First-principles data

Mg3AsCl3 (Pm-3m) / N12 / electron effective mass m* 0.35 m0
trigonal SrSnWO6 (P312) / LDA / electron effective mass m* 0.66 m0
trigonal K4SeSO6 (P3m1) / r2SCAN+D3(BJ) / electron effective mass m* 1.74 m0
H4MgCdO4 (P1) / GGA-PBEsol / electron effective mass m* 0.36 m0